First-principles data

Calculations on a freestanding sheet of Ge2Bi2Se5 [P-3m1] (1-layer) with LDA yield an ionization potential of 5.70 eV. With HSEsol, we obtain for Sc2Au3Ag(110) surface [P4mm] (thickness t = 7.4 Å) (remark: doubtful: it includes the strain energy of another functional's geometry) a surface energy of 1.35 J/m².